First-principles data

[r2SCAN-L] Re3N [P-6m2]: electronic density of states near the Fermi level (within about 0.2 eV) = 0.449 states/eV per atom, mean magnitude of the group velocity on the Fermi surface = 5.964 10⁵ m/s
[SevenNet-0+D3(BJ) (machine-learned potential)] tetragonal Na₂TeO₄ [I4̄2m]: formation enthalpy = -1.4 eV atom⁻¹; vs observed: Na2TeO4 (phase not stated): formation enthalpy = -313 kcal/mol, or -1.94 eV/atom (298 K)
[r2SCAN meta-GGA] trigonal Ca₃Cd₂Cu₂As₄ [P3̄m1], -1.5% biaxial strain in the (11-20) plane: theoretical direct band gap = 0.649 eV
[r2SCAN+D3(BJ)] tetragonal AgCu₂AsTe₄ [I4̄2m], +1.6% biaxial strain in the (001) plane: theoretical energy gap = 0.0 eV